Calculated properties

Crystal; Symmetry; Functional; Result; experimental value
Bi2ONF; Pnma; HSE06 hybrid DFT; computed Eg (direct) 2.00 eV; -
CsO8S2Sc; P-3m1; HSE06 hybrid DFT; "computed Eg (direct) 6.24 eV; mass density 2.92 g/cm3; signed distance to the hull of all other phases (positive above) -34 meV per atom"; CsO8S2Sc (trigonal, anhydrous alum type, P321): density = 3.065 g/cm³ (293 K, pycnometry)
La2FeCrO6; P21/c; r²SCAN+U; computed Eg (direct) 2.40 eV; -
Cl2O5Sc2Sr3; I4/mmm; HSE06 hybrid DFT; computed Eg (direct) 6.08 eV; -